First-principles data

Au_Si-Se_Si in diamond cubic elemental silicon (charge state +1, S = 1, approximately C_3v symmetry) was studied in PBEsol on HSE06 geometries (remark: the ground state is unsure), where its total spin population on the Au atoms equals 0.31 electrons, its total spin population on the Se atoms equals 0.02 electrons and its total spin population on the Si atoms equals 1.67 electrons.